Calculated properties

Formula; Symmetry; Theory; Result
Zn2Zr6Mg; No. 12; DFT (r2SCAN); "avg. Bader vol. (Mg) 6.5 Å3; avg. Bader vol. (Zr) 22.2 Å3; avg. Bader vol. (Zn) 24.5 Å3"
Al5Rh6Hf; No. 65; DFT (r2SCAN); "avg. Bader vol. (Hf) 11.6 Å3; avg. Bader vol. (Rh) 21.2 Å3; avg. Bader vol. (Al) 5.7 Å3"
Au2K6Rb2O; No. 162; DFT (r2SCAN); "avg. Bader vol. (Rb) 91.3 Å3; avg. Bader vol. (K) 29.9 Å3; avg. Bader vol. (Au) 64.1 Å3; avg. Bader vol. (O) 23.6 Å3"
Zn3AuSc2; No. 69; DFT (r2SCAN); "avg. Bader vol. (Sc) 11.6 Å3; avg. Bader vol. (Au) 26.7 Å3; avg. Bader vol. (Zn) 18.3 Å3"
Ir3LaP; No. 107; DFT (r2SCAN); "avg. Bader vol. (La) 18.4 Å3; avg. Bader vol. (Ir) 18.8 Å3; avg. Bader vol. (P) 12.5 Å3"
Mn6SrO12; No. 12; r2SCAN+U; "avg. Bader vol. (Sr) 19.1 Å3; avg. Bader vol. (Mn) 6.9 Å3; avg. Bader vol. (O) 12.1 Å3"
Li2SbCO7P; No. 11; DFT (r2SCAN); "avg. Bader vol. (Li) 3.6 Å3; avg. Bader vol. (Sb) 19.6 Å3; avg. Bader vol. (C) 3.4 Å3; avg. Bader vol. (P) 2.8 Å3; avg. Bader vol. (O) 16.7 Å3"
Nb5Ge3C; No. 193; DFT (r2SCAN); "avg. Bader vol. (Nb) 14.2 Å3; avg. Bader vol. (Ge) 18.8 Å3; avg. Bader vol. (C) 10.8 Å3"
half-Heusler PdScSb; -; DFT (r2SCAN); "avg. Bader vol. (Sc) 11.7 Å3; avg. Bader vol. (Pd) 22.8 Å3; avg. Bader vol. (Sb) 29.3 Å3"
NaWF6; C2/m; r2SCAN+U; "avg. Bader vol. (Na) 8.2 Å3; avg. Bader vol. (W) 9.5 Å3; avg. Bader vol. (F) 17.1 Å3"
VCrS4; No. 187; r2SCAN+rVV10; "avg. Bader vol. (Cr) 8.9 Å3; avg. Bader vol. (V) 8.7 Å3; avg. Bader vol. (S) 21.7 Å3"
Gd(CN2)Cl; P21/m; DFT (r2SCAN); "avg. Bader vol. (Gd) 15.2 Å3; avg. Bader vol. (C) 5.3 Å3; avg. Bader vol. (N) 14.4 Å3; avg. Bader vol. (Cl) 23.7 Å3"
C13H18N2O4; No. 2; r2SCAN+rVV10; "avg. Bader vol. (C) 9.8 Å3; avg. Bader vol. (H) 4.9 Å3; avg. Bader vol. (O) 18.2 Å3; avg. Bader vol. (N) 15.9 Å3"
Y12Cu6Al; Im-3; DFT (r2SCAN); "avg. Bader vol. (Y) 20.9 Å3; avg. Bader vol. (Cu) 27.9 Å3; avg. Bader vol. (Al) 47.1 Å3"
CaAg5In7; Imm2; DFT (r2SCAN); "avg. Bader vol. (Ca) 16.0 Å3; avg. Bader vol. (Ag) 20.5 Å3; avg. Bader vol. (In) 23.6 Å3"
Ga2IrLa6; No. 38; DFT (r2SCAN); "avg. Bader vol. (La) 27.0 Å3; avg. Bader vol. (Ir) 34.5 Å3; avg. Bader vol. (Ga) 33.8 Å3"